DFT results

transition-state theory on RPBE//r²SCAN+rVV10 gives the reaction AsH3(g) → AsH2* + H* (dissociative adsorption; AsH2 goes to the In atom and H to the P atom) at two bonded surface atoms (bare In and bare P) on bare (110) face of InP (1.47 nm² cell) (remark: r2SCAN+rVV10 missed its lab check on barriers) a log10 of the rate of crossing the barrier in s⁻¹ (from the gas at 1 Torr, per free site, 400 °C) of -4.4, a log10 of the rate of crossing the barrier in s⁻¹ (from the gas at 1 Torr, per free site, 550 °C) of -3.0 and a log10 of the rate of crossing the barrier in s⁻¹ (from the gas at 1 Torr, per free site, 700 °C) of -2.1.
transition-state theory on HSE06-D3(BJ)//r²SCAN+rVV10 with a ωB97M-V cluster correction predicts that the etch step (*Si)3Si• + HBr(g) → (*Si)3SiBr + H(g) (the dangling bond taking Br from HBr) on mono-F-terminated Si(111), one F per top-layer Si (1.15 nm² cell) (remark: r2SCAN+rVV10 missed its lab check on barriers; semilocal DFT tends to lower or remove radicals' barriers) has a log10 of the rate of crossing the barrier in s⁻¹ (from the gas at 1 Torr, per free site, 25 °C) of -3.4, a log10 of the rate of crossing the barrier in s⁻¹ (from the gas at 1 Torr, per free site, 250 °C) of -0.1, a log10 of the rate of crossing the barrier in s⁻¹ (from the gas at 1 Torr, per free site, 600 °C) of 1.8, a log10 of the rate constant of crossing the barrier in s⁻¹ (from the adsorbed state, 25 °C) of 1.6, a log10 of the rate constant of crossing the barrier in s⁻¹ (from the adsorbed state, 250 °C) of 6.6 and a log10 of the rate constant of crossing the barrier in s⁻¹ (from the adsorbed state, 600 °C) of 9.3.
transition-state theory on r²SCAN+rVV10 predicts that the etch step (*CH2)(*O)2SiF + HCl(g) → (*O)2SiClF + *CH3 (HCl breaking the Si-C back bond; CH2 in place of one of the site's O neighbours) on α-cristobalite SiO2(101) with 4.9 single Si-OH groups per nm² (1.63 nm² cell) (remark: this method missed its lab check on barriers) has a log10 of the rate of crossing the barrier in s⁻¹ (from the gas at 1 Torr, per free site, 25 °C) of -29.2, a log10 of the rate of crossing the barrier in s⁻¹ (from the gas at 1 Torr, per free site, 250 °C) of -15.6, a log10 of the rate of crossing the barrier in s⁻¹ (from the gas at 1 Torr, per free site, 600 °C) of -8.2, a log10 of the rate constant of crossing the barrier in s⁻¹ (from the adsorbed state, 25 °C) of -26.9, a log10 of the rate constant of crossing the barrier in s⁻¹ (from the adsorbed state, 250 °C) of -10.1 and a log10 of the rate constant of crossing the barrier in s⁻¹ (from the adsorbed state, 600 °C) of -1.2.
transition-state theory on rev-vdW-DF2//r²SCAN+rVV10 gives the reaction N-H* + AlMe2Cl → N-AlMeCl* + CH4 (first ligand exchange) on (0001) surface of β-Si3N4 covered by 6.0 NH2 and 6.0 NH per nm² (1.50 nm² cell) (remark: r2SCAN+rVV10 missed its lab check on barriers) a log10 of the rate of crossing the barrier in s⁻¹ (from the gas at 1 Torr, per free site, 300 °C) of 1.9, a log10 of the rate of crossing the barrier in s⁻¹ (from the gas at 1 Torr, per free site, 400 °C) of 1.5, a log10 of the rate constant of crossing the barrier in s⁻¹ (from the adsorbed state, 100 °C) of -3.5, a log10 of the rate constant of crossing the barrier in s⁻¹ (from the adsorbed state, 200 °C) of 0.0, a log10 of the rate constant of crossing the barrier in s⁻¹ (from the adsorbed state, 300 °C) of 2.2 and a log10 of the rate constant of crossing the barrier in s⁻¹ (from the adsorbed state, 400 °C) of 3.8.
transition-state theory on HSE06-D3(BJ)//r²SCAN+rVV10 predicts that the etch step *Al + *NH2 + HF(g) → *Al-F + NH3(g) (HF turning NH2 into NH3) on (0001) surface of AlN with 3/4 of the first-layer aluminum atoms bonded to NH2 and 1/4 to NH3 (1.00 nm² cell) (remark: not checked against measurements; a higher saddle may lie on the way; the polar slab has an unscreened field; the saddle covers only a later part of the step) has a log10 of the rate of crossing the barrier in s⁻¹ (from the gas at 1 Torr, per free site, 25 °C) of -13.5, a log10 of the rate of crossing the barrier in s⁻¹ (from the gas at 1 Torr, per free site, 250 °C) of -7.0, a log10 of the rate of crossing the barrier in s⁻¹ (from the gas at 1 Torr, per free site, 600 °C) of -3.6, a log10 of the rate constant of crossing the barrier in s⁻¹ (from the start of the path, 25 °C) of -15.6, a log10 of the rate constant of crossing the barrier in s⁻¹ (from the start of the path, 250 °C) of -3.5 and a log10 of the rate constant of crossing the barrier in s⁻¹ (from the start of the path, 600 °C) of 2.9.
transition-state theory on rev-vdW-DF2//r²SCAN+rVV10 predicts that the etch step CCl4(g) → CCl3 (near the surface, with no covalent bond to it) + Cl (on 3 Mo) (CCl4 breaking its C-Cl bond) on monolayer MoS2, with one top S in 16 missing (1.40 nm² cell) (remark: not checked against measurements; the path was followed in a higher electronic state) has a log10 of the rate of crossing the barrier in s⁻¹ (from the gas at 1 Torr, per free site, 25 °C) of 2.0, a log10 of the rate of crossing the barrier in s⁻¹ (from the gas at 1 Torr, per free site, 250 °C) of 1.9, a log10 of the rate of crossing the barrier in s⁻¹ (from the gas at 1 Torr, per free site, 600 °C) of 2.0, a log10 of the rate constant of crossing the barrier in s⁻¹ (from the adsorbed state, 25 °C) of 7.2, a log10 of the rate constant of crossing the barrier in s⁻¹ (from the adsorbed state, 250 °C) of 9.3 and a log10 of the rate constant of crossing the barrier in s⁻¹ (from the adsorbed state, 600 °C) of 10.5.
transition-state theory on HSE06-D3(BJ)//r²SCAN+rVV10 predicts that the etch step *AsH + HF(g) → F (on 1 Ga) + *AsH-H (HF splitting its H-F bond) on GaAs(110), with one OH on each top Ga and one H on each top As (1.35 nm² cell) (remark: not checked against measurements; a higher saddle may lie on the way; the surface is metastable, as it has a lower form) has a log10 of the rate of crossing the barrier in s⁻¹ (from the gas at 1 Torr, per free site, 250 °C) of -7.1, a log10 of the rate of crossing the barrier in s⁻¹ (from the gas at 1 Torr, per free site, 600 °C) of -3.4, a log10 of the rate constant of crossing the barrier in s⁻¹ (from the adsorbed state, 25 °C) of -17.4, a log10 of the rate constant of crossing the barrier in s⁻¹ (from the adsorbed state, 250 °C) of -4.7 and a log10 of the rate constant of crossing the barrier in s⁻¹ (from the adsorbed state, 600 °C) of 2.1.
transition-state theory on ωB97M-V//r²SCAN+rVV10 with a CCSD(T) cluster correction predicts that the reaction GeH4(g) + Cl* → H* + GeH3Cl(g) (exchange with a surface group; the two bonds swap partners) at a surface Si atom on Cl-passivated Si0.5Ge0.5(001)-(2×1) strained to the Si lattice constant (−2.0%) (2.36 nm² cell) (remark: not checked against measurements; one random arrangement of the alloy) has a log10 of the rate of crossing the barrier in s⁻¹ (from the gas at 1 Torr, per free site, 400 °C) of -9.0, a log10 of the rate of crossing the barrier in s⁻¹ (from the gas at 1 Torr, per free site, 600 °C) of -6.2, a log10 of the rate of crossing the barrier in s⁻¹ (from the gas at 1 Torr, per free site, 800 °C) of -4.4 and a log10 of the rate of crossing the barrier in s⁻¹ (from the gas at 1 Torr, per free site, 1000 °C) of -3.1.
transition-state theory on HSE06-D3(BJ)//r²SCAN+rVV10 with a ωB97M-V cluster correction gives the reaction SiH3(g) + Cl* → SiH3Cl(g) (abstraction by a radical) at a surface Ge atom on Cl-covered Ge(111) (1.25 nm² cell) (remark: r2SCAN+rVV10 missed its lab check on barriers) a log10 of the rate of crossing the barrier in s⁻¹ (from the gas at 1 Torr, per free site, 300 °C) of 3.2, a log10 of the rate of crossing the barrier in s⁻¹ (from the gas at 1 Torr, per free site, 400 °C) of 3.4, a log10 of the rate of crossing the barrier in s⁻¹ (from the gas at 1 Torr, per free site, 500 °C) of 3.6 and a log10 of the rate constant of crossing the barrier in s⁻¹ (from the adsorbed state, 300 °C) of 10.6.
transition-state theory on HSE06-D3(BJ)//r²SCAN+rVV10 gives the reaction N2(g) → N2* (addition to dangling bonds; one N atom bonds to each site) at an atom of a step's edge and a top atom bonded to it (bare C and bare Si) on otherwise H-covered 4H-SiC(0001) with bilayer steps (2.62 nm² cell) (remark: r2SCAN+rVV10 missed its lab check on barriers) a log10 of the rate of crossing the barrier in s⁻¹ (from the gas at 1 Torr, per free site, 1100 °C) of -2.1, a log10 of the rate of crossing the barrier in s⁻¹ (from the gas at 1 Torr, per free site, 1350 °C) of -1.4 and a log10 of the rate of crossing the barrier in s⁻¹ (from the gas at 1 Torr, per free site, 1600 °C) of -0.9.
transition-state theory on RPBE//r²SCAN+rVV10 predicts that the reaction N2H4(g) → N2H3* + H* (dissociative adsorption; N2H3 goes to the Ga atom and H to the N atom) at two bonded surface atoms (bare Ga and bare N) on bare (11-20) face of GaN (1.14 nm² cell) (remark: r2SCAN+rVV10 missed its lab check on barriers) has a log10 of the rate of crossing the barrier in s⁻¹ (from the gas at 1 Torr, per free site, 700 °C) of 0.6, a log10 of the rate of crossing the barrier in s⁻¹ (from the gas at 1 Torr, per free site, 900 °C) of 0.9, a log10 of the rate of crossing the barrier in s⁻¹ (from the gas at 1 Torr, per free site, 1100 °C) of 1.1, a log10 of the rate constant of crossing the barrier in s⁻¹ (from the adsorbed state, 700 °C) of 7.8, a log10 of the rate constant of crossing the barrier in s⁻¹ (from the adsorbed state, 900 °C) of 8.9 and a log10 of the rate constant of crossing the barrier in s⁻¹ (from the adsorbed state, 1100 °C) of 9.8.
transition-state theory on HSE06-D3(BJ)//r²SCAN+rVV10 gives the reaction Si2H6(g) → SiH3* + SiH3* (dissociative adsorption) at the two atoms of one dimer (bare Si and bare Si) on otherwise H-covered Si(001)-2×1, with one As atom in the nearest like top site that isn't bonded to the site (no H on As, 2.36 nm² cell) (remark: r2SCAN+rVV10 missed its lab check on barriers) a log10 of the rate of crossing the barrier in s⁻¹ (from the gas at 1 Torr, per free site, 400 °C) of 2.4, a log10 of the rate of crossing the barrier in s⁻¹ (from the gas at 1 Torr, per free site, 600 °C) of 2.4, a log10 of the rate of crossing the barrier in s⁻¹ (from the gas at 1 Torr, per free site, 800 °C) of 2.4, a log10 of the rate of crossing the barrier in s⁻¹ (from the gas at 1 Torr, per free site, 1000 °C) of 2.5, a log10 of the rate constant of crossing the barrier in s⁻¹ (from the adsorbed state, 400 °C) of 8.7 and a log10 of the rate constant of crossing the barrier in s⁻¹ (from the adsorbed state, 600 °C) of 9.6.
transition-state theory on ωB97M-V//r²SCAN+rVV10 gives the etch step *HfBr + HBr(g) → *HfBr-Br + H (on 1 O) (HBr splitting its H-Br bond; once the site has reacted with 1 HBr) on bare amorphous HfO2 (1.19 nm² cell) (remark: not checked against measurements; a barrierless path may exist; a lower path may exist; one patch of a glass that a learned potential made) a log10 of the rate of crossing the barrier in s⁻¹ (from the gas at 1 Torr, per free site, 250 °C) of -0.6, a log10 of the rate of crossing the barrier in s⁻¹ (from the gas at 1 Torr, per free site, 600 °C) of 0.3, a log10 of the rate constant of crossing the barrier in s⁻¹ (from the adsorbed state, 25 °C) of -2.9, a log10 of the rate constant of crossing the barrier in s⁻¹ (from the adsorbed state, 250 °C) of 3.3 and a log10 of the rate constant of crossing the barrier in s⁻¹ (from the adsorbed state, 600 °C) of 6.6.
transition-state theory on HSE06-D3(BJ)//r²SCAN+rVV10 gives the etch step Cl2(g) → Cl (on 1 Al) + Cl (on 1 O) (Cl2 breaking its Cl-Cl bond) on Al2O3(0001) (α phase, bare surface) (1.37 nm² cell) (remark: not checked against measurements) a log10 of the rate of crossing the barrier in s⁻¹ (from the gas at 1 Torr, per free site, 25 °C) of 4.2, a log10 of the rate of crossing the barrier in s⁻¹ (from the gas at 1 Torr, per free site, 250 °C) of 3.3, a log10 of the rate of crossing the barrier in s⁻¹ (from the gas at 1 Torr, per free site, 600 °C) of 3.0, a log10 of the rate constant of crossing the barrier in s⁻¹ (from the adsorbed state, 25 °C) of 5.7, a log10 of the rate constant of crossing the barrier in s⁻¹ (from the adsorbed state, 250 °C) of 8.5 and a log10 of the rate constant of crossing the barrier in s⁻¹ (from the adsorbed state, 600 °C) of 10.1.
transition-state theory on ωB97M-V//r²SCAN+rVV10 gives the reaction O-GaMe2* + H2O → O-GaMe(OH)* + CH4 (co-reactant's ligand exchange; following O-H* + GaMe3 → O-GaMe2* + CH4; the grafted Ga is bonded to one O and one OH of the surface) on hydroxylated cubic bixbyite In2O3(111) with 3.4 bridging OH groups per nm² (1.78 nm² cell) (remark: r2SCAN+rVV10 missed its lab check on barriers; the barrier may be largely the molecule's release from another site) a log10 of the rate of crossing the barrier in s⁻¹ (from the gas at 1 Torr, per free site, 200 °C) of -1.7, a log10 of the rate of crossing the barrier in s⁻¹ (from the gas at 1 Torr, per free site, 300 °C) of -1.0, a log10 of the rate of crossing the barrier in s⁻¹ (from the gas at 1 Torr, per free site, 400 °C) of -0.4, a log10 of the rate constant of crossing the barrier in s⁻¹ (from the adsorbed state, 100 °C) of -4.9, a log10 of the rate constant of crossing the barrier in s⁻¹ (from the adsorbed state, 200 °C) of -1.0 and a log10 of the rate constant of crossing the barrier in s⁻¹ (from the adsorbed state, 300 °C) of 1.6.
transition-state theory on ωB97M-V//r²SCAN+rVV10 predicts that the ligand transfer F* + SiCl4 → Cl* + SiFCl3, which hands Cl to a top Hf atom (originally bonded to 6 F) on amorphous HfOF2 (1.39 nm² cell) (remark: r2SCAN+rVV10 missed its lab check on barriers; a higher saddle may lie on the way; one site of one small amorphous model) has a log10 of the rate of crossing the barrier in s⁻¹ (from the gas at 1 Torr, per free site, 150 °C) of -4.4, a log10 of the rate of crossing the barrier in s⁻¹ (from the gas at 1 Torr, per free site, 250 °C) of -3.4, a log10 of the rate of crossing the barrier in s⁻¹ (from the gas at 1 Torr, per free site, 350 °C) of -2.7, a log10 of the rate constant of crossing the barrier in s⁻¹ (from the adsorbed state, 150 °C) of -0.7, a log10 of the rate constant of crossing the barrier in s⁻¹ (from the adsorbed state, 250 °C) of 1.7 and a log10 of the rate constant of crossing the barrier in s⁻¹ (from the adsorbed state, 350 °C) of 3.4.
transition-state theory on rev-vdW-DF2//r²SCAN+rVV10 predicts that the reaction SiH4(g) + Cl* → H* + SiH3Cl(g) (exchange with a surface group; the two bonds swap partners) at a surface Si atom on Cl-covered Si0.75Ge0.25(001)-2×1, strained to the lattice of Si (−1.0%) (2.36 nm² cell) (remark: not checked against measurements; one random arrangement of the alloy) has a log10 of the rate of crossing the barrier in s⁻¹ (from the gas at 1 Torr, per free site, 400 °C) of -7.7, a log10 of the rate of crossing the barrier in s⁻¹ (from the gas at 1 Torr, per free site, 600 °C) of -5.2, a log10 of the rate of crossing the barrier in s⁻¹ (from the gas at 1 Torr, per free site, 800 °C) of -3.6 and a log10 of the rate of crossing the barrier in s⁻¹ (from the gas at 1 Torr, per free site, 1000 °C) of -2.5.
transition-state theory on HSE06-D3(BJ)//r²SCAN+rVV10 with a CCSD(T) cluster correction predicts that the reaction Si2H6(g) → SiH3* + SiH3* (dissociative adsorption; SiH3 goes to the Si atom and SiH3 to the Sn atom) at the two atoms of one dimer (bare Si and bare Sn) on otherwise hydrogen-terminated Si(001) 2x1 surface (2.36 nm² cell) (remark: r2SCAN+rVV10 missed its lab check on barriers; one fragment hasn't reached its own site) has a log10 of the rate of crossing the barrier in s⁻¹ (from the gas at 1 Torr, per free site, 400 °C) of 1.5, a log10 of the rate of crossing the barrier in s⁻¹ (from the gas at 1 Torr, per free site, 600 °C) of 1.5, a log10 of the rate of crossing the barrier in s⁻¹ (from the gas at 1 Torr, per free site, 800 °C) of 1.6, a log10 of the rate of crossing the barrier in s⁻¹ (from the gas at 1 Torr, per free site, 1000 °C) of 1.7, a log10 of the rate constant of crossing the barrier in s⁻¹ (from the adsorbed state, 400 °C) of 8.4 and a log10 of the rate constant of crossing the barrier in s⁻¹ (from the adsorbed state, 600 °C) of 9.2.